Computed values

compound; space group; system; functional; result
Fe2P-type Pd2Ge; -; (0001) plane strained biaxially by +3%, remaining dimensions unchanged; PBEsol; "mean distance to the nearest neighbour 2.575 Å; shortest distance from Ge to its first shell of neighbours 2.527 Å; longest distance from Ge to its first shell of neighbours 2.737 Å"
Fe3Co2Ni; #164; (0001) plane strained biaxially by +2.25%, remaining dimensions unchanged; PBEsol; "mean distance to the nearest neighbour 2.420 Å; shortest distance from Ni to its first shell of neighbours 2.423 Å; longest distance from Ni to its first shell of neighbours 2.479 Å"